DFT results

formula, symmetry, case, method, computed minimum direct band gap [eV]
MgSc2GeO6, "P2_1/c, monoclinic", at p = 5 GPa, DFT-HSE06, 6.454
Al3P2Sb, "P3m1, trigonal", at the lattice parameters of Ga3P2Sb, DFT-PBE, 0.653